DFT results

layered hexagonal (held flat) AlN with Sc on 16.7% of the cation sites, clamped to the wurtzite phase's (0001) plane at -2% biaxial strain, one quasi-random Al40Sc8N48 cell; DFT-PBEsol (remark: not checked against measurements); energy relative to the wurtzite film 448.1 meV per formula unit